Calculated properties

Task: estimate the HSE06 result for cubic SSn (P213).
Answer: calculated band gap 1.35 eV
When SSn (phase not stated) is measured, the band gap is 1.1 eV (indirect, bulk).

Task: estimate the r2SCAN result for rhombohedral MoRu3Y2 (R-3m).
Answer: ΔHf -0.29 eV/atom

Q: What does r2SCAN+rVV10 give for Rb12Ag3O5 (P-3m1)?
A: The ΔHf is -0.79 eV/atom.

Task: estimate the Boltzmann transport at a constant relaxation time (r2SCAN's bands fitted to HSE06's, with spin-orbit coupling) result for monoclinic P4Se3 (P21/m).
Answer: inertial (conductivity) effective mass at 10²¹ holes/cm³ and 600 K 2.11 m_0, thermoelectric power for 10²¹ holes/cm³ at 600 K assuming a constant relaxation time 143 uV/K, ratio of the maximum n-type power factor along the best axis to the worst-axis power factor at the same carrier concentration and 600 K 1.5, thermoelectric power factor (PF) anisotropy ratio, best/worst axis, with hole doping optimised for the best axis (T = 600 K) 3.2, complexity factor Nv*K* for n-type doping of 10²¹ carriers/cm³ at 600 K 1.2 and hole complexity factor at 600 K and p = 10²¹ cm⁻³ 1.6

Q: What does Boltzmann equation in r2SCAN+U, with B's mass set to 27 give for CuBO2 (I-4m2) (temperature: 300, grain: 20, mass of: B, mass: 27.0)?
A: The r2SCAN+U mean phonon thermal conductivity κph from the Boltzmann transport equation for 20 nm grains at 300 K with the mass of one atomic species altered is 24.39 W m-1 K-1.

Q: What does r2SCAN give for tetragonal Hf2Na2OSb2 (I4/mmm)?
A: The magnetic moment is 0.00 μ_B/atom.

Task: estimate the r2SCAN+rVV10 result for tetragonal Co2SnTeZr2 (P-4m2) (temperature: 300).
Answer: lattice thermal conductivity along the c axis at 300 K (BTE, r2SCAN) 20.81 W m-1 K-1

Task: estimate the Boltzmann equation in r2SCAN result for rhombohedral BeHfO3 (R-3c) (temperature: 300).
Answer: κl,avg (300 K, phonon BTE, r2SCAN) 18.70 W m-1 K-1, smallest eigenvalue of the κL tensor at 300 K (r2SCAN-BTE) 18.45 W m-1 K-1, max/min LTC anisotropy at 300 K (DFT-r2SCAN + BTE) 1.04, ⟨Γ/ω⟩ (phonon BTE, r2SCAN, 300 K) 1.16 % and Wigner coherence term as a fraction of the total lattice thermal conductivity at 300 K (r2SCAN, Boltzmann transport) 1.53 %

Q: What does r2SCAN, with independent particles give for hexagonal N3Re4Ti (P-6m2) (gap: HSE06, wavelength: 365, period: 100, width: 30, height: 150)?
A: The n_film(365 nm) is 3.94 and the optical constant k of the film at 365 nm is 2.51.

Task: estimate the r2SCAN result for trigonal AsCdCl2GeInSe (P-3m1).
Answer: e-ph coupling parameter for 0.05 doped holes per atom using the r²SCAN functional 0.77, Allen–Dynes log-average phonon frequency (0.05 holes/atom, r2SCAN) 8.7 meV, anisotropic Tc at a doping of 0.05 holes per atom (r2SCAN) 4.1 K and r2SCAN superconducting transition temperature at a doping of 0.05 holes per atom 4.2 K

Task: estimate the Boltzmann equation in the hybrid HSE06 result for tetragonal BeMgSe2 (I-42d) (temperature: 300).
Answer: HSE06-BTE ⟨κl⟩ at 300 K 19.19 W m-1 K-1, κL along the lowest-κ direction at 300 K (HSE06, BTE) 17.34 W m-1 K-1, ratio of κL along the most conductive direction to that along the least conductive at 300 K (Boltzmann transport, HSE06) 1.16, HSE06-BTE average phonon linewidth normalized by frequency at 300 K 0.59 % and relative weight of the Wigner coherence term in κ_lat at 300 K (BTE with the HSE06 hybrid functional) 0.75 %

Q: What does r2SCAN give for trigonal FeNiPt (P3112)?
A: The cell volume per atom is 12.8 Å3/atom.

Task: estimate the r2SCAN result for LiTiPdIn (F-43m).
Answer: ΔHf -0.52 eV/atom

Q: What does r2SCAN give for LaHfTaO6 (Pna21)?
A: The ΔHf is -3.62 eV/atom.

Task: estimate the r2SCAN result for MgAg7 (Fm-3m).
Answer: density 9.31 g cm⁻³, decomposition energy (negative if stable) 14 meV per atom, atomization energy per atom 2.78 eV/atom and total DOS at the Fermi energy 0.30 per eV per atom

Task: estimate the r2SCAN+rVV10 result for In2TeO5 (P-1).
Answer: K0 97 GPa

Q: What does r2SCAN give for orthorhombic IrLa2Si (Amm2)?
A: The magnetic moment is 0.00 μ_B/atom.

Task: estimate the HSE06 result for Bi2MgTiO6 (R3).
Answer: calculated min. direct gap 4.25 eV, bandgap calculated with spin–orbit coupling (SOC) 3.81 eV, density 7.70 g cm⁻³ and decomposition energy (negative if stable) 25 meV per atom

Task: estimate the r2SCAN result for hexagonal Ga2Ni3Zn (P6/mmm).
Answer: ΔHf -0.29 eV/atom

Task: estimate the r2SCAN+rVV10 result for tetragonal GaNaTe2 (I4/mcm).
Answer: density 5.10 g cm⁻³, decomposition energy (negative if stable) -3 meV per atom and atomization energy per atom 3.00 eV/atom

Q: What does r2SCAN give for the (001) surface plane of monoclinic BiFe2GdO6 (P21/m)?
A: The surface energy γ is 1.10 J m⁻².

Task: estimate the HSEsol result for monoclinic CsS4ScSn (C2/m).
Answer: cell volume per atom 28.0 Å3/atom

Q: What does r2SCAN+rVV10 give for orthorhombic As7Cs2Tl (P212121)?
A: The density is 4.97 g cm⁻³, the decomposition energy (negative if stable) is 3 meV per atom and the atomization energy per atom is 2.87 eV/atom.

Q: What does r2SCAN give for orthorhombic AlNO4Ti2 (Cmcm)?
A: The density is 3.83 g cm⁻³, the decomposition energy (negative if stable) is 76 meV per atom and the atomization energy per atom is 6.53 eV/atom.

Task: estimate the r2SCAN+rVV10 result for Cu2ZnGeTe3S (Cm).
Answer: ΔHf -0.27 eV/atom

Q: What does r2SCAN+rVV10 give for the (11-20) surface of Mg5Ag5Sb (P3m1)?
A: The surface energy γ is 0.96 J m⁻².

Task: estimate the r2SCAN, with independent particles result for Ta3Fe3O (Fd-3m).
Answer: optical constant k of the film at 365 nm 2.83 and n_film(365 nm) 2.81

Q: What does r2SCAN give for NiSi5P4 (P21)?
A: The cell volume per atom is 17.8 Å3/atom.

Q: What does HSE06+D3 give for 1T-Cl2V (P-3m1)?
A: The calculated band gap is 4.31 eV.

Q: What does Meep, on r2SCAN with the gap of HSE06 give for AuO (P21/c)?
A: The extinction ratio of the wire grid at 193 nm is 36.1 dB and the TM transmittance of the wire-grid polarizer at 193 nm is 28 %.

Task: estimate the G0W0@r2SCAN result for monoclinic Ca2NbO6Ti (P21/c).
Answer: quasiparticle band narrowing at the Fermi energy (G₀W₀ on top of r²SCAN) 6 % and occupied band width W_occ (G0W0 starting from r²SCAN) 0.68 eV

Q: What does vdW-DF3-opt2 give for orthorhombic Ba4InO (Cmcm)?
A: The density is 5.22 g cm⁻³, the decomposition energy (negative if stable) is 58 meV per atom and the total DOS at the Fermi energy is 0.46 per eV per atom.